r2SCAN+rVV10 predicts that a surface O atom (bonded to 3 Zr, and to Hf of the adsorbate; 0.4 Å below the adsorbate-free surface's top heavy atom) beside intact adsorbed HfCl4 on pristine (-111) facet of m-ZrO2 (adsorbed at a surface density of 0.75 × 10¹⁴ per cm²) (remark: partly dissociated, with a bond stretched by over 18%) has a shortest O–Zr bond of 2.12 Å, a max. O-Zr bond distance of 2.57 Å and a r(O_surf–Hf_ads) of 2.10 Å.